According to LAK on r2SCAN geometries, an O atom (bonded to 2 In and 1 Zn; to 3 In and 1 Zn without the defect; 2.99 Å from the defect) at an O vacancy (charge +2; the missing O was bonded to 2 In and 1 Zn; nearest metals Zn at 1.9 Å, In at 1.9 Å, In at 2.3 Å, In at 3.1 Å and In at 3.2 Å) in non-crystalline In–Ga–Zn oxide with [In]:[Ga]:[Zn] = 4:1:1 (remark: such values missed their lab check; a learned potential made the glass) has a quadrupole coupling C_Q of ¹⁷O of -4.08 MHz.

At the LAK on r2SCAN geometries level, an O atom (bonded to 1 In, 1 Ga and 1 Zn; 3.52 Å from the defect) at an O vacancy (charge +2; the missing O was bonded to 4 Zn; nearest metals Zn at 2.2 Å, Zn at 2.5 Å, Zn at 2.6 Å, Ga at 3.3 Å and Ga at 3.6 Å) in non-crystalline In–Ga–Zn oxide with [In]:[Ga]:[Zn] = 1:1:2 (remark: such values missed their lab check; a learned potential made the glass) shows a quadrupole coupling C_Q of ¹⁷O of 3.66 MHz.

According to HSE06 on r2SCAN geometries, an O atom (bonded to 2 Ga and 1 Zn; 3.94 Å from the defect) at an O vacancy (charge 0; the missing O was bonded to 1 In, 1 Ga and 2 Zn; nearest metals Zn at 1.6 Å, Zn at 1.7 Å, In at 2.2 Å, Ga at 2.4 Å and Zn at 2.8 Å) in amorphous In-Ga-Zn oxide (In:Ga:Zn = 1:3:6) (remark: such values missed their lab check; a learned potential made the glass) has a quadrupole coupling C_Q of ¹⁷O of 4.65 MHz.

At the LAK on r2SCAN geometries level, an O atom (bonded to 4 In; 2.58 Å from the defect) at interstitial H (charge +1; as a hydroxyl; nearest metals In at 2.5 Å, Ga at 2.5 Å, In at 2.6 Å, In at 2.7 Å and Zn at 2.8 Å) in non-crystalline In–Ga–Zn oxide with [In]:[Ga]:[Zn] = 3:1:2 (remark: such values missed their lab check; a learned potential made the glass) shows a quadrupole coupling C_Q of ¹⁷O of -2.16 MHz.

At the r2SCAN with semicore states level, an O atom (bonded to 1 Ga and 2 Zn at 1.86 to 1.94 Å) in a-Ga-Zn-O (cation ratio Ga:Zn = 1:2) (melt-quench model no. 7, without defects) (remark: such values missed their lab check; a learned potential made the glass) shows a quadrupole coupling C_Q of ¹⁷O of 4.98 MHz.

According to HSE06 on r2SCAN geometries, an O atom (bonded to 3 Ga; 3.37 Å from the defect) at an O vacancy (charge 0; the missing O was bonded to 3 Ga; nearest metals Ga at 1.4 Å, Ga at 1.6 Å, Ga at 2.6 Å, Ga at 3.3 Å and Ga at 3.3 Å) in a-Ga-Zn-O (cation ratio Ga:Zn = 5:1) (remark: such values missed their lab check; a learned potential made the glass; includes a lasting rearrangement of the glass) has a quadrupole coupling C_Q of ¹⁷O of 6.75 MHz.

At the LAK on r2SCAN geometries level, an O atom (bonded to 1 In, 1 Ga and 1 Zn at 1.81 to 2.06 Å) in non-crystalline In–Ga–Zn oxide with [In]:[Ga]:[Zn] = 2:3:1 (melt-quench model no. 7, without defects) (remark: such values missed their lab check; a learned potential made the glass) shows a quadrupole coupling C_Q of ¹⁷O of 4.68 MHz.

According to r2SCAN meta-GGA, an O atom (neighbours Ga at 1.99 Å (which has 4 O), In at 2.16 Å (5 O), In at 2.20 Å (5 O), In at 2.28 Å (4 O); 3.99 Å from the defect) at an O vacancy (charge 0; the missing O was bonded to 3 In; nearest metals In at 1.7 Å, In at 2.0 Å, In at 2.2 Å, In at 3.2 Å and In at 3.3 Å) in amorphous In-Ga oxide (In:Ga = 2:1) (remark: such values missed their lab check; a learned potential made the glass) has a quadrupole coupling C_Q of ¹⁷O of -3.64 MHz and a field-gradient asymmetry η of 0.58.

At the r2SCAN with semicore states level, an O atom (bonded to 3 In at 2.18 to 2.26 Å) in amorphous In-Zn oxide (In:Zn = 5:1) (defect-free, quenched sample 4) (remark: such values missed their lab check; a learned potential made the glass) shows a quadrupole coupling C_Q of ¹⁷O of 2.15 MHz.

At the LAK on r2SCAN geometries level, an O atom (bonded to 1 Ga and 2 Zn at 1.82 to 2.10 Å) in a-Ga-Zn-O (cation ratio Ga:Zn = 2:1) (melt-quench model no. 5, without defects) (remark: such values missed their lab check; a learned potential made the glass; the sign means little, as η is near 1) shows a quadrupole coupling C_Q of ¹⁷O of -4.75 MHz.

According to r2SCAN with semicore states, an O atom (bonded to 1 In and 3 Zn at 1.95 to 2.25 Å) in a-In-Zn-O (cation ratio In:Zn = 1:3) (melt-quench model no. 7, without defects) (remark: such values missed their lab check; a learned potential made the glass) has a quadrupole coupling C_Q of ¹⁷O of -2.60 MHz.

According to LAK on r2SCAN geometries, an O atom (of a hydroxyl; neighbours Ga at 1.86 Å (which has 4 O), In at 2.11 Å (6 O); H at 1.001 Å; 1.0 Å from the defect) at interstitial H (charge -1; as a hydroxyl; nearest metals Ga at 2.2 Å, Ga at 2.3 Å, In at 2.7 Å, Ga at 3.3 Å and Ga at 3.6 Å) in a-In-Ga-O (cation ratio In:Ga = 1:5) (remark: such values missed their lab check; a learned potential made the glass; the structure isn't a minimum in HSE06; it may ionize in a larger cell; metals trap two of the electrons, and in HSE06 such forms are almost never as stable as charge +1; the sign means little, as η is near 1) has a quadrupole coupling C_Q of ¹⁷O of -5.38 MHz and a field-gradient asymmetry η of 0.91.